Computed values

BN (F4̄3m), Si on the B site, charge state 0, total spin 1/2, approximate point group C3v by DD-PBE0 on HSE06 geometries (remark: this charge is never the stable one; the cell is far too small for this state) => sum of B atomic spin populations 0.69 electrons, sum of N atomic spin populations 0.26 electrons, sum of Si atomic spin populations 0.04 electrons